Formula	Symmetry	Theory	ΔHf [eV per atom]
Fr3SbTe3	Pnma	r²SCAN+D4	-0.90
LaInSeS2	Pnma	r²SCAN+rVV10	-1.58
pyrochlore Lu2V2O7	-	r2SCAN	-3.21
La15AgO24	I4/m	r2SCAN	-3.47
W2Se3S	Cmce	r2SCAN	-0.68
Nb5Si3B	P6_3/mcm	r2SCAN	-0.75
ZrRuTe	P4/nmm	r2SCAN	-0.44
LiVO(P2O7)	P2_1/c	r2SCAN	-2.40
Hg2(HF)(OH)2F2	P21	r²SCAN+rVV10	-1.27
alpha-Zn2V2O7	C2/c	r2SCAN	-2.24
RbCuGaAlS4	C2/c	r2SCAN	-1.12
Ni5Pt3	R-3m	r2SCAN	-0.07